tetragonal YInGeMoS₈ [I4̄m2] / PBEsol / energy of formation -0.58 eV/atom
monoclinic NbTi₅N₆ [C2/m], neutral carbon interstitial defect (Cᵢ), 36-atom supercell / r2SCAN / density of states within about 0.4 eV of the Fermi level 0.383 states/eV per atom
hexagonal NbBaO₃ [P6₃/mmc], cesium dopant on a barium site (Cs_Ba) (site 1 of 2), 1 in every 6 substituted / AM05 / substitution energy 2.09 eV
trigonal ordered InSe₀.₅S₀.₅ [P3̄m1], 2D form, 2 layers thick / HSE06 / theoretical band gap 2.03 eV
IrSi, (100) film, about 8 Å thick, with Al for the outermost Si / PBE / density of states within about 0.2 eV of the Fermi level 0.601 states/eV per atom
monoclinic ordered BiSeI₀.₇₅Br₀.₂₅ [Pm] / MS2 (remark: doubtful: the cell and its end members may not have kept one structure) / energy of mixing from BiSeI and BiSeBr in the Pnma structure 2.452 meV/atom
4H-Ge [P63/mmc], (0001) surface, 20.0 Å film, hydrogen-capped / r2SCAN / distance between the film's outermost nuclei other than H 17.15 Å / shortest distance between two atoms other than H 2.441 Å
monoclinic MoSeTe [Pm] / PBE+D3(BJ) / lattice constant a 6.192 Å / lattice constant b 3.335 Å / lattice constant c 13.20 Å / density 7.443 g/cm³ / mean distance to the nearest neighbour 2.603 Å / β of the conventional cell 97.91 °
orthorhombic MgGeN2 [Pna21], C substituting for N (site 2 of 2), 1 in 16 / LDA / net spin moment of the cell 1 μB / largest spin moment on one atom 0.221 μB
tetragonal ordered Hf₀.₅Ti₀.₅O₂ [I4₁/amd] / PBE / density 7.835 g/cm³ / mean distance to the nearest neighbour 2.136 Å / lattice constant a 4.977 Å / lattice constant c 9.938 Å / mean distance from Ti to its 8 nearest neighbours 2.127 Å; vs experiment: Hf0.5Ti0.5O2 (Pbcn): density 7.21 g/cm³
(110) half-Heusler NiTiSi surface, 3.9 Å thick film / PBE / electron affinity 3.99 eV
orthorhombic titanium monosilicide (TiSi) [Cmmm], niobium dopant on a titanium site (Nb_Ti), x_Nb = 12.5% / PBEsol / lattice constant a 3.584 Å / lattice constant b 4.199 Å / lattice constant c 3.794 Å / mean distance from the doped site to its 12 nearest neighbours 2.751 Å / change in volume per atom 1.133 %